r²SCAN predicts that MnHg2In4Pb2 intermetallic (space group P2/m) has a bulk elastic modulus of 42 GPa.
r²SCAN predicts that the aluminum niobium oxide Al5Nb3O12 (space group P-3c1) (gap: HSE06, wavelength: 589, thickness: 500) has a theoretical Kane energy EP of the lowest direct interband transition of 0.52 eV.
r²SCAN gives Ta8W intermetallic (space group P-31m) a shear modulus of elasticity of 72 GPa and a Young's modulus E of 193 GPa.
linear response in PBEsol gives the titanium nitride Ti8N7 (space group Fm-3m) a dimensionless e-ph coupling constant of 0.86.
r2SCAN+rVV10 gives the (051) surface of CuHg3GaTe5 (space group C2221) a specific surface energy of 0.35 J m-2.
r2SCAN+rVV10 predicts that ZnIn3As3Te (space group Cm) has a formation energy of -0.38 eV per atom.
r2SCAN+D4 predicts that HfO(SeO3) (space group Pnma) has a mass density of 6.08 g/cm3.
r2SCAN with the coupling to phonons gives Ti2Ge2N5 (space group P-3m1) a γ (r2SCAN) of 5.62 mJ/(mol K²).